Computed values

alpha-AlF₃ [R3̄c, rhombohedral], Si incorporated on the F sublattice by DFT-HSE06 (remark: a further charge may be stable) => highest stable charge q 3 e, lowest thermodynamically stable charge state -3 e
the reaction vtms* → Si(CH3)3* + CH2CH* on Al-terminated θ-CuAl2(001), vtms: vinyltrimethylsilane, SiC5H12 by r2SCAN+rVV10//rev-vdW-DF2 (remark: the same calculation in rev-vdW-DF2 missed its lab check) => activation energy from the adsorbed reactant 1.30 eV, energy of the activated complex relative to the reactant in the gas phase -0.40 eV
bond scission of adsorbed CH₃O that gives CH₃* and O* on ruthenium (0001) by r2SCAN+rVV10//rev-vdW-DF2 (remark: not checked against measurements) => reaction energy at infinite separation of the adsorbed species -1.16 eV
wurtzite GaN with 8.33% B on the cation sublattice, (0001) film, biaxial strain ε = -2%, one Ga₄₄B₄N₄₈ quasirandom cell, no domain walls by r2SCAN+rVV10 (remark: not checked against measurements) => C11 424 GPa, C12 173 GPa, C13 111 GPa, C33 451 GPa, C44 101 GPa
two-atom system of uncharged H and Kr in free space, lowest state found, E(AB) − E(A) − E(B) by scalar-relativistic r2SCAN (remark: not checked against measurements) => E_int at R = 2 Å 0.375 eV, E_int at R = 2.2 Å 0.187 eV, E_int at R = 2.4 Å 0.088 eV, E_int at R = 2.6 Å 0.036 eV
P1 Ta2 [Pnnm, orthorhombic] by optB88-vdW//rev-vdW-DF2 (remark: not checked against measurements) => harmonic Gibbs free energy of formation at 200 °C from solid Ta and black phosphorus -0.670 eV per atom, harmonic Gibbs free energy of formation at 300 °C from solid Ta and black phosphorus -0.664 eV per atom, harmonic Gibbs free energy of formation at 400 °C from solid Ta and black phosphorus -0.658 eV per atom
gas-phase dissociative ionization e⁻ + SnCl2(SMe2) → SnCl(SMe2)⁺ + Cl + 2 e⁻ by B2GP-PLYP-D3(BJ)//ωB97X-D3(BJ) (remark: not checked against measurements) => thermochemical threshold at 0 K 10.15 eV
amorphous In-Ga-Zn oxide (In:Ga:Zn = 1:3:2), O atom (neighbours Ga at 1.91 Å (which has 3 O), Ga at 2.00 Å (5 O), Zn at 2.05 Å (4 O), Zn at 2.17 Å (4 O); 3.16 Å from the defect) at an O vacancy (charge +1; the missing O was bonded to 1 In, 1 Ga and 2 Zn; nearest metals Ga at 1.6 Å, Zn at 1.9 Å, Zn at 2.3 Å, In at 2.7 Å and Ga at 3.5 Å) by HSE06 on r2SCAN geometries (remark: a learned potential made the glass; this form is never the stable one in HSE06) => s-projected atomic spin population (PAW sphere) 0.005 electrons, p component of the local spin magnetization in the PAW sphere 0.049 electrons